First-principles data

With PBEsol ΔSCF on r2SCAN+rVV10 geometries, we obtain for a C atom (in C4H13HfO4; bonded to 3 H and O; C-O 1.40 Å; one of 3 alike) of reacted Hf(OMe)4 (turned into C4H13HfO4 (with H from the slab, on O)) on a-SiO2 with 2.1 OSiMe3/nm² and 2.1 OH/nm² (coverage 0.69 × 10¹⁴ cm⁻²) (remark: not checked against measurements; one small patch, and a learned potential made the glass; the surface is metastable, as it has a lower form; other products may be lower) an Eb(C 1s) − Eb(1s of C bonded to 3 H and O in gaseous Hf(OMe)4) of -1.39 eV.
With r2SCAN molecular dynamics, we obtain for one impact of a neutral 5 eV F atom on bare Cu(111) slab (normally incident, aimed 0.71 Å from one top-layer Cu atom and 1.90 Å from another, substrate temperature 0 K, depths relative to the highest substrate atom, negative above it) (remark: the total energy wasn't well conserved; one trajectory, not a mean) a net potential-energy increase ΔEp after 1.1 fs of -1.97 eV, a net potential-energy increase ΔEp after 8.3 fs of -3.20 eV, a net potential-energy increase ΔEp after 15.1 fs of -3.19 eV, a net potential-energy increase ΔEp after 21 fs of 1.62 eV, a net potential-energy increase ΔEp after 25.5 fs of -2.14 eV and a net potential-energy increase ΔEp after 35 fs of -3.05 eV.
With r2SCAN+rVV10, we obtain for one NH3 molecule in Si-rich hydrogenated amorphous silicon nitride (a-SiN:H, 13 at.% H, Si52N56H16 supercell) (at rest in the lowest-energy site of one cell, centered 2.3 Å from the nearest atom of the pristine glass, shortest H–H contact 1.85 Å) (remark: the glass is a bond-switching model; for the intact gas, which may also react with the glass) a highest harmonic vibrational wavenumber of the guest in the rigid glass of 3450 cm⁻¹, a rigid-host harmonic frequency ω of guest mode 2 (in descending order of frequency) of 3390 cm⁻¹, a 3rd highest harmonic frequency from the guest-only partial Hessian of 3280 cm⁻¹, a 4th highest guest harmonic frequency in the frozen-host approximation of 1610 cm⁻¹, a 5th highest guest harmonic frequency in the frozen-host approximation of 1570 cm⁻¹ and a 6th highest guest harmonic frequency in the frozen-host approximation of 1320 cm⁻¹.
With HISS, we obtain for P replacing O in monoclinic gallium(III) oxide (oxygen site having 3 gallium neighbours, mean distance 1.87 Å, excess of spin-up over spin-down worth 1 μB at charge +2 and 0 μB at charge +1, charge +2 relaxed to a metastable form) (remark: one charge is never the lowest (negative U); this method missed its lab check) a (2+/+) charge transition level above the VBM of 1.55 eV and a (2+/+) charge transition level below the CBM of 3.84 eV.
With transition-state theory with Eckart tunneling on PBE0-D3(BJ)//ωB97X-D3(BJ), we obtain for the gas-phase protolysis NbH3Cp2 + HI → NbH2Cp2I + H2 (remark: the same calculation in ωB97M-V missed its lab check on rates) a decadic logarithm of the reaction rate constant in cm³ per molecule per second at 100 °C in the high-pressure limit of -17.7, a decadic logarithm of the reaction rate constant in cm³ per molecule per second at 200 °C in the high-pressure limit of -16.6, a decadic logarithm of the reaction rate constant in cm³ per molecule per second at 300 °C in the high-pressure limit of -15.8 and a decadic logarithm of the reaction rate constant in cm³ per molecule per second at 400 °C in the high-pressure limit of -15.2.
With RPBE, we obtain for regular Si–Si pair bond in the near-interface region of Si4O5N2 on Si(001) (1.0 Å into the Si from interface 1, total charge 0, reaction: Si-Si + H2S → Si-SH + H-Si) (remark: one path at one site in one model; not checked against measurements) a forward energy barrier of 1.90 eV, a reverse energy barrier of 0.95 eV and an energy of reaction (final minus initial state) of 0.94 eV.
With rev-vdW-DF2//r2SCAN+rVV10, we obtain for the reaction Al(CH3CN)2* + 3 F* → Al vacancy + AlF3(CH3CN)2(g) at a top Al atom (originally bonded to 3 F and 3 O) on fluorinated α-Al2O3(0001) with 10.2 F/nm² (after surface restructuring, in a cell of 1.37 nm²) (remark: not checked against measurements; a state may be metastable; the surface has many rebuilt forms, and lower ones may exist) an E_des of the etch product of 5.14 eV.
Calculations on the reaction AlCl2F* → AlClF* + Cl* on Al-terminated D023-ZrAl3(110) with harmonic transition-state theory on r2SCAN+rVV10//rev-vdW-DF2 (remark: the same calculation in rev-vdW-DF2 missed its lab check on barriers) yield a log10 of the forward rate constant in s⁻¹ at 200 °C of 10.3, a log10 of the forward rate constant in s⁻¹ at 300 °C of 10.7, a log10 of the forward rate constant in s⁻¹ at 400 °C of 11.0, a log₁₀(k_−1/s⁻¹), reverse step, per site with θ = 1 for each reacting adsorbate, T = 300 °C of 11.3 and a log10 γ at 300 °C, γ = reaction probability per gas-surface collision of 0.0.
With harmonic transition-state theory on RPBE//rev-vdW-DF2, we obtain for the dissociation of adsorbed Si3H8 to adsorbed SiH3SiHSiH3 and H on Sc/Si-terminated ScSi(010) (unit cell with c < a < b) (remark: it probably has a faster way to split) a log10 of the forward rate constant in s⁻¹ at 200 °C of 13.0, a log10 of the forward rate constant in s⁻¹ at 300 °C of 13.1, a log10 of the forward rate constant in s⁻¹ at 400 °C of 13.1, a log₁₀(k_−1/s⁻¹), reverse step, per site with θ = 1 for each reacting adsorbate, T = 300 °C of 8.8 and a log10 γ at 300 °C, γ = reaction probability per gas-surface collision of 0.0.
With HSE06 ΔSCF on r2SCAN+rVV10 geometries, we obtain for a C atom (in C6H18N3Sn; bonded to 3 H and N; one of 6 alike) of the adsorbed product of the step Ge-H* + Sn(NMe2)4 → Ge-Sn(NMe2)3* + HNMe2 on Ge(100)-(2×1), with one H on each dimer atom (coverage 0.78 per nm²) (remark: not checked against measurements; the product may have lower forms) a ΔBE(C 1s) relative to C bound to 3 H and N in TDMASn vapor of -1.20 eV.
Calculations on HCOO adsorbed on Mo(110) precovered with 10.7 CO per nm² (1.12 nm² cell) with optB88-vdW//rev-vdW-DF2 (remark: the same calculation in rev-vdW-DF2 missed its lab check on clean surfaces) yield a formation energy relative to H2O(g), CH4(g) and H2(g) of 0.78 eV and a weakening of adsorption relative to the clean surface (positive if weaker) of 1.04 eV.
With r²SCAN, we obtain for Si diffusion along the coincidence interface of Ir(111) with Si-terminated 3C-SiC(111) (coincidence-site match of 4:3 surface cells, θ = 30°, SiC strain 1.9%, 1.9%) (remark: this method missed its lab check; an idealized interface) an Em(Si_Ir–V_Ir) along [-101] of 2.01 eV, an Em(Si_Ir–V_Ir) along [1-21] of 2.01 eV, a Si interstitial(cy) migration barrier along [-101] of 1.59 eV and a Si interstitial(cy) migration barrier along [1-21] of 1.59 eV.
Calculations on the reaction Hf(NH3)Cp2* → Hf(NH3)(Cp)* + (Cp)* on Hf/N-terminated HfN(100) with r2SCAN+rVV10//rev-vdW-DF2 (remark: this method puts whole depositions too far uphill) yield a reaction energy E_rxn, non-interacting separate adsorbates of 0.48 eV.
Calculations on a Mo interstitial in luzonite Ga0.75Al0.25As (space group P-43m) (alloy with ordered site occupancies) with HSE06 (remark: a lower state may be missing; less sure for a partly filled d or f shell; this method missed its lab check) yield a (2+/+) charge transition level above the VBM of 0.40 eV, a (2+/+) charge transition level below the CBM of 1.28 eV, a (+/0) charge transition level above the VBM of 0.88 eV and a (+/0) charge transition level below the CBM of 0.79 eV.
With r2SCAN+rVV10//rev-vdW-DF2, we obtain for cyclo[CH2CH2CH2CH2CH2] adsorbed on Si/Ti-terminated C54-TiSi2(131) (axes a < b < c) (remark: the same calculation in rev-vdW-DF2 missed its lab check on binding energies) a Gibbs free energy change on adsorption (harmonic) at 200 °C and 10 Pa of 0.40 eV, a Gibbs free energy change on adsorption (harmonic) at 300 °C and 10 Pa of 0.66 eV and a Gibbs free energy change on adsorption (harmonic) at 400 °C and 10 Pa of 0.91 eV.
With r2SCAN+rVV10, we obtain for the reaction N-H* + Ge(OEt)4 → N-Ge(OEt)3* + EtOH (first ligand exchange) on NH2/NH-terminated β-Si3N4(0001) (6.0 and 6.0 nm⁻², respectively) (cell area 1.50 nm²) a top of the slab's occupied states referenced to vacuum after the step once any gaseous product has left of -4.26 eV, an E_LUMO of the reacted slab vs. vacuum (any gas-phase product removed) of -0.56 eV and an outward dipole moment change Δμ per cell after the reaction step, relative to the surface before it, excluding any gas-phase product of -0.01 e Å.
With collision-limit rate theory on PW6B95-D3(BJ)//ωB97X-D3(BJ), we obtain for the protonolysis channel of the gas-phase IrCl(CO)3 + (CH3)3CNH2 reaction leading to Ir((CH3)3CNH)(CO)3 + HCl (remark: the same calculation in ωB97M-V missed its lab check on rates; no saddle was found, and the real rate may be far lower) an upper bound on log10 k_HPL at 100 °C (k in cm³/molecule/s) of -24.4, an upper bound on log10 k_HPL at 200 °C (k in cm³/molecule/s) of -21.6, an upper bound on log10 k_HPL at 300 °C (k in cm³/molecule/s) of -19.8 and an upper bound on log10 k_HPL at 400 °C (k in cm³/molecule/s) of -18.4.
With r2SCAN+rVV10, we obtain for the band of the antisymmetric deformation of CH3 bonded to Ga (mixed with the antisymmetric deformation of CH3 bonded to Ir; 4 modes per cell) at the reacting site after the step GaMe3 → GaMe2* + Me* on clean (111) surface of iridium (1.0 nm² surface cell) (remark: such values missed their lab check in r2SCAN+rVV10; the product may have lower forms) a ν̃_harm of the band's lowest-wavenumber component of 1405 cm⁻¹ and a harmonic vibrational frequency of the band's highest mode of 1434 cm⁻¹.
With HSE06, we obtain for a defect pair of Ta replacing Hf and Ca replacing Hf in monoclinic hafnia (charge -2, spin 1/2, about C1 symmetry, nucleus: O with 3 Hf at 2.09 to 2.29 Å and 1 Ta at 2.26 Å, 2.26 Å from the atom with the most spin) a ¹⁷O A_iso of 0.02 MHz, a ¹⁷O dipolar hyperfine coupling T (A∥ = a_iso + 2T) of -3.84 MHz, a ¹⁷O quadrupole coupling constant of -1.06 MHz, a η of 0.89, a N↑ − N↓ in the atom's Voronoi cell of 0.040 electrons and a site-projected net spin of p character (PAW sphere) of 0.007 electrons.
With r2SCAN+rVV10, we obtain for the band of the torsion of NH2 bonded to Al (mixed with the wag of NH2 bonded to Al; one mode per cell) at the reacting site after the step N-H* + N-Hf(NH2)3* → (N)2Hf(NH2)2* + NH3 (earlier: HfCl4 binds at N-H and loses Cl as HCl, then NH3 replaces the grafted group's Cl with NH2, releasing HCl (three times)) on AlN(10-10) passivated with one NH2 group on every outermost Al and one H atom on every outermost N (0.9 nm² surface cell) (remark: the product may have lower forms; less sure, as it couples to atoms that were held) a fraction of the band's vibrational character from the assigned motion of 29 %.
With LAK on r2SCAN geometries, we obtain for the O atom (of those within 4 Å) whose 1s level changes most at an O vacancy (charge +2) in amorphous InGaZnO4 quenched at 3 K/ps (remark: such values missed their lab check; a learned potential made the glass; some sites aren't minima in HSE06; some sites include a lasting rearrangement of the glass) a mean ¹⁷O abs(C_Q), 3 sites bonded to 3 In of 5.30 MHz, a size of the quadrupole coupling C_Q of ¹⁷O, mean over the 4 sites where it's bonded to 1 In, 1 Ga and 1 Zn of 4.00 MHz and a size of the quadrupole coupling C_Q of ¹⁷O, mean over the 4 sites where it's bonded to 1 In, 1 Ga and 2 Zn of 2.58 MHz.
With TASK, we obtain for O interstitial near the amorphous HfO2/amorphous InGa3Zn2O8 interface (0.0 Å deep into amorphous HfO2 (interface 2), Q = +2 bonded to 2 O, Q = -2 bonded to 2 Hf + 1 In + 1 Zn) (remark: one site in one model; includes a wider rearrangement of the stack; the defect moves or rebonds away from this site; not converged with the cell's size; its depth differs with its charge; the same calculation in HSE06 missed its lab check) an effective correlation energy U_eff at charge state 0 of 1.19 eV.
Calculations on an Ir interstitial in 4H-silicon carbide (4H polytype, charge +2, spin 1/2, about Cs symmetry, nucleus: Si with 4 C at 1.77 to 2.05 Å and 1 Ir at 2.20 Å, 2.2 Å from the atom with the most spin, mean of 2 alike) with r2SCAN on HSE06 geometries (remark: this charge is never the stable one; sensitive to the k-mesh; the isotropic part lacks core polarization) yield a ²⁹Si isotropic hf coupling (Axx + Ayy + Azz)/3 of -9.57 MHz and an A_dip(²⁹Si) (A∥ = A_iso + 2A_dip) of -6.94 MHz.
Calculations on Bi replacing Mg in normal spinel magnesium aluminum oxide with DD-RSH-CAM (remark: spin-orbit coupling matters here, and is left out; the host's gap may be too wide) yield a (2+/+) charge transition level above the VBM of 3.06 eV, a (2+/+) charge transition level below the CBM of 6.17 eV, a (+/0) charge transition level above the VBM of 7.09 eV, a (+/0) charge transition level below the CBM of 2.15 eV, a (0/-) charge transition level above the VBM of 7.76 eV and a (0/-) charge transition level below the CBM of 1.47 eV.